First-principles data

When Mg8Cu (I4/mmm) is calculated with r2SCAN, the volume-specific absorption cross-section σ_abs/V of a small sphere in H₂O (400–700 nm) is 5.5 μm²/μm³ and the volume-specific absorption cross-section σ_abs/V of a small sphere in H₂O (700–1350 nm) is 1.4 μm²/μm³.